First-principles data

crystal & symmetry & case & method & remark & γ_surf [J m-2] \\
\hline
Ti2WAl & Fm-3m, #225 & (110) surface plane, 11.1 Å film & HSE12 & doubtful: it includes the strain energy of another functional's geometry & 2.52 \\
YPt2Al & R-3m, #166 & (11-20) surface plane, 6.5 Å film & DFT (r2SCAN) & - & 1.50 \\
TaIrAl & P-62m & (10-10) surface, 6.4 Å film & DFT (r2SCAN) & - & 2.71 \\
NbNi2 & I4/mmm, #139 & (001) surface plane, 7.8 Å film & WC & doubtful: it includes the strain energy of another functional's geometry & 2.67 \\
SrAu2AgAl2 & P-3m1, #164 & (10-10) surface plane, 11.5 Å film & DFT-PBEsol & - & 1.34 \\
In3Al2AsSb4 & I-4m2, #119 & (100) surface plane, 8.9 Å film & DFT (r2SCAN) & - & 0.49 \\
Lu2Te3 & Fddd, #70 & (010) surface plane, 11.9 Å film & PET-OMAD-S (machine-learned potential) & - & 0.27 \\
CoNiCu6 & R3m, #160 & (11-20) surface plane, 6.2 Å film & PET-OMat-S (machine-learned potential) & - & 1.88 \\
CeSi2 & I4_1/amd, #141 & (110) surface plane, 5.7 Å film & r2SCAN+SOC & doubtful: it includes the strain energy of another functional's geometry & 1.03 \\
CaPt2Ga2 & I4/mmm, #139 & (100) surface plane, 8.2 Å film & MS-B86bl & doubtful: it includes the strain energy of another functional's geometry & 1.07 \\
BaCa & P4/nmm, #129 & (001) surface plane, 9.0 Å film & HISS & doubtful: it includes the strain energy of another functional's geometry & 0.29 \\
scheelite-type KRuO4 & - & (001) surface plane, 12.6 Å film & MACE-MPA-0 (machine-learned potential) & - & 0.13 \\
MoPd2 & Cmcm, #63 & (100) surface plane, 4.1 Å film & r2SCAN+SOC & doubtful: it includes the strain energy of another functional's geometry & 2.33 \\
Sc3CoZn2 & P4/mmm, #123 & (110) surface plane, 6.8 Å film & SevenNet-0 (machine-learned potential) & - & 1.20 \\
NiGeP3 & Cc, #9 & (010) surface plane, 15.8 Å film & DFT-PBEsol & - & 0.91 \\
Rb2NaIrBr6 & P-3m1, #164 & (10-10) surface plane, 19.1 Å film & r2SCAN+SOC & - & 0.11 \\
Cs2LuAgF6 & Fm-3m, #225 & (110) surface plane, 12.9 Å film & DFT (r2SCAN) & - & 0.34 \\
CaTaGe & P4/nmm, #129 & (101) surface plane, 10.8 Å film & DFT (LDA) & doubtful: it includes the strain energy of another functional's geometry & 1.83 \\
SrPd2In & R-3m, #166 & (11-20) surface plane, 11.5 Å film & DFT-PBEsol & - & 1.02 \\
Be2Zr & P6/mmm, #191 & (11-20) surface plane, 9.5 Å film & r2SCAN+D3(BJ) & - & 2.87 \\
Pt3Zn2 & R-3m, #166 & (10-11) surface plane, 4.8 Å film & DFT-PBEsol & - & 1.88 \\
TiRh2 & Pnma, #62 & (001) surface plane, 15.6 Å film & r2SCAN+SOC & doubtful: it includes the strain energy of another functional's geometry & 2.32 \\
V4W3Cr & P4/mmm, #123 & (110) surface plane, 8.5 Å film & DFT (r2SCAN) & - & 3.07 \\
Sc6Sn2O & P-3m1, #164 & (0001) surface plane, 10.2 Å film & MACE-MPA-0 (machine-learned potential) & - & 1.12 \\
Zn3S2Se & P3m1, #156 & (11-20) surface plane, 5.8 Å film & DFT-PBEsol & - & 0.50 \\
Ta3Mo2Fe & P4/mmm, #123 & (110) surface plane, 4.5 Å film & hybrid DFT (HSE06) & doubtful: it includes the strain energy of another functional's geometry & 2.88 \\
Mg3WN3 & Cmcm, #63 & (001) surface plane, 8.9 Å film & hybrid DFT (HSE06) & doubtful: it includes the strain energy of another functional's geometry & 1.06 \\
NiCu8 & I4/mmm, #139 & (001) surface plane, 5.3 Å film & hybrid DFT (HSE06) & doubtful: it includes the strain energy of another functional's geometry & 1.51 \\
AgAuSn & F-43m, #216 & (110) surface plane, 13.6 Å film & r2SCAN+SOC & doubtful: it includes the strain energy of another functional's geometry & 0.76 \\
LaNiCuSi2 & P4/nmm, #129 & (100) surface plane, 8.2 Å film & DFT (r2SCAN) & - & 1.52 \\
CsVO3 & Pbcm, #57 & (010) surface plane, 6.1 Å film & DFT (LDA) & - & 0.35 \\
Rb2P2MnS6 & P21/c & (010) surface, 12.2 Å film & DFT (LDA) & doubtful: it includes the strain energy of another functional's geometry & 0.19 \\